Computed values

Q: What does r2SCAN+U give for β-NiB4O7 (temperature: 300)?
A: The Γ_4ph/Γ_total of heat-carrying phonons at 300 K (r2SCAN+U, BTE) is 2.6 % and the r2SCAN+U BTE phonon MFP at 50% thermal conductivity accumulation at 300 K is 175.2 nm.

Task: estimate the Boltzmann equation in r2SCAN result for zircon-type TaBO4 (temperature: 300).
Answer: average lattice thermal conductivity at 300 K from the Boltzmann transport equation with r2SCAN 46.14 W/m·K, minimum principal component of κph(300 K) from the BTE at the r²SCAN level 43.19 W/m·K, max/min LTC anisotropy at 300 K (DFT-r2SCAN + BTE) 1.20, mean fractional phonon linewidth at T = 300 K from r²SCAN Boltzmann transport calculations 0.65 % and ratio of coherence conductivity κc to total lattice thermal conductivity κL at 300 K (BTE with the r2SCAN functional) 0.98 %

Task: estimate the GGA-PBEsol result for D019 Fe3Sn.
Answer: ρph(300 K) along the most conductive axis 13.18 uOhm cm, average phonon-limited current spin polarization 55 %, unsigned mean current spin polarisation with phonon scattering alone 55 % and maximum spin polarization of the phonon-limited current over all directions 56 %

Q: What does Boltzmann equation in PET-MAD, on a structure that the potential relaxed and DFT didn't give for LiAlSiTe4 (Pm) (temperature: 300)?
A: The average lattice thermal conductivity at 300 K from the Boltzmann transport equation with a machine-learned potential is 6.14 W/m·K, the highest principal lattice thermal conductivity at 300 K from the Peierls–Boltzmann equation with a machine-learned force field is 10.50 W/m·K, the LTC in the most thermally resistive direction at 300 K from the phonon Boltzmann equation with MLIP force constants is 1.56 W/m·K, the MLIP-based Boltzmann-transport lattice thermal conductivity anisotropy (highest/lowest direction) at 300 K is 6.73, the directionally averaged lattice thermal conductivity κL of the isotopically pure crystal at 300 K from the phonon BTE with an ML potential is 6.42 W/m·K and the average fractional linewidth Γ/ω at T = 300 K from the phonon BTE with an ML potential is 1.00 %.